Q: What does mBEEF give for Mg<sub>3</sub>HfTi<sub>2</sub>Ir<sub>3</sub>Al<sub>3</sub> (Imm2, orthorhombic)?
A: The energy of mixing from MgTiIrAl and MgHfIrAl in the F-43m structure is 1.835 meV/atom.